DFT results

Within DFT-LDA, As<sub>P</sub> in molybdenum monophosphide (MoP) in P3m1 (1 in every 18 substituted) is found to have a DOS within ~0.4 eV of E<sub>F</sub> of 0.405 states/eV per atom.
Within GGA-PBEsol, B<sub>N</sub> in rock-salt zirconium(III) nitride (12.5% B doping) (remark: doubtful) is found to have a DOS within ~0.4 eV of E<sub>F</sub> of 0.303 states/eV per atom.
Within r²SCAN, cobalt monoaluminide (CoAl) in R-3m (remark: doubtful) is found to have a DOS within ~0.4 eV of E<sub>F</sub> of 0.385 states/eV per atom.
C<sub>B</sub> in AlB2-type vanadium diboride in P6/mmm (1 in every 16 substituted) was studied in DFT-LDA, where its DOS within ~0.4 eV of E<sub>F</sub> equals 0.417 states/eV per atom.
Within AM05, MoO8TiW2 in Cm is found to have a DOS within ~0.4 eV of E<sub>F</sub> of 0.312 states/eV per atom.
Sc3Hf3FeTe2 in Amm2 was studied in GGA-PBEsol, where its DOS within ~0.4 eV of E<sub>F</sub> equals 0.894 states/eV per atom.
vacancy-ordered double perovskite dipotassium hexabromoosmate was studied in DFT-LDA (remark: doubtful: the result may have an error that comes from the set-up or the analysis), where its DOS within ~0.4 eV of E<sub>F</sub> equals 0.518 states/eV per atom.
Within LAK, a neutral Y-on-In antisite in Y3InP4 in Pm-3m (32-atom cell) is found to have a DOS within ~0.4 eV of E<sub>F</sub> of 0.063 states/eV per atom.